Simulation summary

1. NaO2Cl [C2/c]: DFT-PBEsol arithmetic mean of the Voigt and Reuss shear moduli 11.57 GPa, VRH-averaged elastic modulus E 29.86 GPa, isotropic Poisson ratio (VRH) 0.291, longitudinal sound speed in the polycrystalline material 3.949 km/s, transverse elastic wave velocity in the polycrystal 2.144 km/s
2. Zr2O [P-3m1, No. 164]: PET-OMAD-S (machine-learned potential) arithmetic mean of the Voigt and Reuss shear moduli 80.52 GPa, VRH-averaged elastic modulus E 206.9 GPa, C11 279.5 GPa, C12 83.71 GPa, C13 109.5 GPa, C33 276.8 GPa
3. Ni4Ag3In3 [P2/m]: MACE-MPA-0 (machine-learned potential) arithmetic mean of the Voigt and Reuss shear moduli 28.15 GPa, VRH-averaged elastic modulus E 76.08 GPa, isotropic Poisson ratio (VRH) 0.351, longitudinal sound speed in the polycrystalline material 3.775 km/s, transverse elastic wave velocity in the polycrystal 1.806 km/s, θD from the mean sound velocity 233.5 K
4. Ba2GaAgO4 [P4/mmm, No. 123]: DFT-PBEsol arithmetic mean of the Voigt and Reuss shear moduli 35.77 GPa, VRH-averaged elastic modulus E 95.50 GPa, C11 155.2 GPa, C12 74.35 GPa, C13 63.70 GPa
5. Ni5B2 [Cmmm, No. 65]: DFT-PBEsol arithmetic mean of the Voigt and Reuss shear moduli 78.08 GPa, VRH-averaged elastic modulus E 211.3 GPa, isotropic Poisson ratio (VRH) 0.353, longitudinal sound speed in the polycrystalline material 6.428 km/s, transverse elastic wave velocity in the polycrystal 3.062 km/s, θD from the mean sound velocity 493.4 K
6. CoNi8 [I4/mmm]: EAM (force field) arithmetic mean of the Voigt and Reuss shear moduli 83.24 GPa, VRH-averaged elastic modulus E 216.3 GPa, C11 317.3 GPa, C12 73.63 GPa, C13 148.5 GPa, C33 241.8 GPa
7. V2MoSi2 [P4/mbm], on the lattice of Ta2MoSi2: PET-OMat-S (machine-learned potential) arithmetic mean of the Voigt and Reuss shear moduli 67.15 GPa, VRH-averaged elastic modulus E 166.8 GPa, C11 229.1 GPa, C12 93.67 GPa, C13 62.99 GPa, C33 127.0 GPa
8. Cs2AgCl [Cmcm]: DFT-r2SCAN arithmetic mean of the Voigt and Reuss shear moduli 5.21 GPa, VRH-averaged elastic modulus E 13.43 GPa, isotropic Poisson ratio (VRH) 0.289, longitudinal sound speed in the polycrystalline material 2.148 km/s, transverse elastic wave velocity in the polycrystal 1.170 km/s, θD from the mean sound velocity 109.5 K
9. BaSrAgSb [F-43m, No. 216]: DFT-PBEsol arithmetic mean of the Voigt and Reuss shear moduli 21.30 GPa, VRH-averaged elastic modulus E 53.24 GPa, C11 66.19 GPa, C12 20.07 GPa, C44 20.20 GPa, median optical transition energy 0.830 eV
10. BaMn2F6 [P-31m, No. 162]: DFT-PBEsol arithmetic mean of the Voigt and Reuss shear moduli 18.08 GPa, VRH-averaged elastic modulus E 49.26 GPa, C11 86.81 GPa, C12 55.09 GPa, C13 48.48 GPa, C33 67.09 GPa
11. InAl3P4 [I4/mmm, No. 139]: GFN1-xTB (tight binding) arithmetic mean of the Voigt and Reuss shear moduli 36.35 GPa, VRH-averaged elastic modulus E 96.26 GPa, C11 193.5 GPa, C12 36.75 GPa, C13 42.22 GPa, C33 191.0 GPa
12. Cu3P2 [P4_2/nmc, No. 137]: MACE-MPA-0 (machine-learned potential) arithmetic mean of the Voigt and Reuss shear moduli 33.57 GPa, VRH-averaged elastic modulus E 89.14 GPa, C11 136.0 GPa, C12 58.18 GPa, C13 67.62 GPa, C33 117.0 GPa
13. VCu3 [Pm-3m, No. 221]: MACE-MPA-0 (machine-learned potential) arithmetic mean of the Voigt and Reuss shear moduli 43.02 GPa, VRH-averaged elastic modulus E 115.6 GPa, C11 142.8 GPa, C12 113.9 GPa, C44 85.77 GPa, isotropic Poisson ratio (VRH) 0.344
14. C6H28N6S6Ge2 [P-1, No. 2]: DFT-PBEsol arithmetic mean of the Voigt and Reuss shear moduli 6.89 GPa, VRH-averaged elastic modulus E 18.12 GPa, isotropic Poisson ratio (VRH) 0.314, longitudinal sound speed in the polycrystalline material 3.830 km/s, transverse elastic wave velocity in the polycrystal 1.994 km/s
15. Mg2Hg2S3Se [Cmm2, No. 35], in the Mg2Cd2S3Se lattice: MACE-MPA-0 (machine-learned potential) arithmetic mean of the Voigt and Reuss shear moduli 15.38 GPa, VRH-averaged elastic modulus E 42.03 GPa, isotropic Poisson ratio (VRH) 0.367, longitudinal sound speed in the polycrystalline material 3.801 km/s, transverse elastic wave velocity in the polycrystal 1.744 km/s, θD from the mean sound velocity 198.4 K
16. PdCu4 [Immm, No. 71]: EAM (force field) arithmetic mean of the Voigt and Reuss shear moduli 31.79 GPa, VRH-averaged elastic modulus E 88.08 GPa, isotropic Poisson ratio (VRH) 0.385, longitudinal sound speed in the polycrystalline material 4.223 km/s, transverse elastic wave velocity in the polycrystal 1.825 km/s, θD from the mean sound velocity 264.2 K
17. SiGeO4 [Cmmm, No. 65]: SevenNet-0 (machine-learned potential) arithmetic mean of the Voigt and Reuss shear moduli 153.8 GPa, VRH-averaged elastic modulus E 382.2 GPa, isotropic Poisson ratio (VRH) 0.243, longitudinal sound speed in the polycrystalline material 9.381 km/s, transverse elastic wave velocity in the polycrystal 5.469 km/s, θD from the mean sound velocity 872.6 K
18. La4Pb2O [I4/mmm, No. 139]: MACE-MPA-0 (machine-learned potential) arithmetic mean of the Voigt and Reuss shear moduli 21.97 GPa, VRH-averaged elastic modulus E 57.10 GPa, C11 89.10 GPa, C12 33.98 GPa, C13 27.78 GPa, C33 73.63 GPa
19. TiTa2RhAl8 [Pmm2]: PET-OMat-S (machine-learned potential) arithmetic mean of the Voigt and Reuss shear moduli 68.58 GPa, VRH-averaged elastic modulus E 174.5 GPa, isotropic Poisson ratio (VRH) 0.272, longitudinal sound speed in the polycrystalline material 5.845 km/s, transverse elastic wave velocity in the polycrystal 3.269 km/s, θD from the mean sound velocity 432.6 K
20. PdNiCu3 [C2/c]: MACE-MPA-0 (machine-learned potential) arithmetic mean of the Voigt and Reuss shear moduli 55.12 GPa, VRH-averaged elastic modulus E 147.4 GPa, isotropic Poisson ratio (VRH) 0.337, longitudinal sound speed in the polycrystalline material 4.872 km/s, transverse elastic wave velocity in the polycrystal 2.417 km/s, θD from the mean sound velocity 347.8 K
21. SrAuNi4 [P-6m2, No. 187]: PET-OMat-S (machine-learned potential) arithmetic mean of the Voigt and Reuss shear moduli 48.56 GPa, VRH-averaged elastic modulus E 126.7 GPa, C11 151.0 GPa, C12 68.35 GPa, C13 84.92 GPa, C33 210.8 GPa
22. Cu4CdSnS6 [P2/m, No. 10]: PET-OMat-S (machine-learned potential) arithmetic mean of the Voigt and Reuss shear moduli 27.74 GPa, VRH-averaged elastic modulus E 73.96 GPa, isotropic Poisson ratio (VRH) 0.333, longitudinal sound speed in the polycrystalline material 4.544 km/s, transverse elastic wave velocity in the polycrystal 2.272 km/s, θD from the mean sound velocity 292.5 K
23. Ni6AlTe2 [I4mm, No. 107]: PET-OMat-S (machine-learned potential) arithmetic mean of the Voigt and Reuss shear moduli 47.28 GPa, VRH-averaged elastic modulus E 124.9 GPa, C11 175.7 GPa, C12 71.13 GPa, C13 99.38 GPa, C33 156.3 GPa
24. Ti3TaAl2N2 [P-6m2, No. 187]: PET-OMat-S (machine-learned potential) arithmetic mean of the Voigt and Reuss shear moduli 106.7 GPa, VRH-averaged elastic modulus E 260.8 GPa, highest phonon frequency at q = 0 for the cell used in the calculation 587.6 cm-1, total-energy difference E − E(ordered P3m1) 3.368 meV per atom, isotropic Poisson ratio (VRH) 0.223, longitudinal sound speed in the polycrystalline material 6.914 km/s